CaBiS3 in C2/m by HSE06 => formation enthalpy -0.95 eV/atom
Hf8TeSeS2 in Imm2 by SG4 => formation enthalpy -0.88 eV/atom
rhombohedral ordered Ba0.8Ca0.2Se in R-3m, no. 166 by MACE-MPA-0 (machine-learned potential) => formation enthalpy -2.03 eV/atom
monoclinic ZnPbAsSb in Cc, no. 9 by SG4 => formation enthalpy 0.11 eV/atom